Formula; Space group; System; Theory; Remark; Result
O-site F dopant in low-density a-InGaZnO4 (5.24 g/cc); -; 3-site average, defect anion coordination 1 Ga + 1 Zn, EF = EC, chemical potentials from ½F2 and ½O2; HSE06 hybrid DFT; "a learned potential made the glass; not checked against measurements"; energy of formation for charge state +1 -0.70 eV
yttrium-doped wurtzite AlN (25% of cation sites); -; relaxed lattice parameters and positions (zero stress), one Al36Y12N48 SQS, no configurational averaging; HSE06 hybrid DFT; not checked against measurements; "cell length a 3.285 Å; c-axis length 5.112 Å"
monoclinic gallium oxide; -; carbon interstitial, spin-polarized, total moment 1 μB at charge state +3 and 0 μB at charge state +2, not the lowest-energy structure but a metastable one at charge state +2; DD-r2SCAN; "one charge is never the lowest (negative U); a lower electronic state was found; one vibration describes it poorly; such barriers missed their lab check, and real ones can be far lower"; "electron capture barrier Eb (classical, CCD, initial charge state q = +3) 0.03 eV; Marcus electron-capture barrier, q = +3 0.01 eV"
LuAg2; I4/mmm; r2SCAN structure; LAK; -; "G/A (ballistic) across (001) 0.448 ×10¹⁵ S/m²; G/A (ballistic) across (100) 0.440 ×10¹⁵ S/m²; G/A (ballistic) across (110) 0.482 ×10¹⁵ S/m²; G/A (ballistic) across (101) 0.459 ×10¹⁵ S/m²; G/A (ballistic) across (111) 0.475 ×10¹⁵ S/m²"